Computed values

Calculations on K₃GeSe₃ in C2/m ((010) biaxial strain, ε_∥ = -3.6%, ε_⊥ = 0) with DFT (PBEsol) (remark: without LO-TO splitting) yield a top optical phonon of 303 cm-1.
Calculations on Ba₂PtAu in Amm2 (pressurized to 6 GPa) with r2SCAN+SOC yield a volume of 28.0 Å³/atom.
Calculations on BaCaPt2N2 in P-4m2 with rev-vdW-DF2 (remark: doubtful: it includes the strain energy of another functional's geometry) yield an energy of formation of -0.78 eV/atom.
Calculations on MgSiAsP in I2₁2₁2₁ with DFT (r2SCAN) yield a mean electron mass of 0.35 m_e.